Compound; Space group; Functional; F 2p orbital occupancy per atom; VBM-referenced center of mass of the occupied F 2p partial DOS [eV]
CsRb4K3F8; R-3m; DFT (r2SCAN); 5.8; -0.59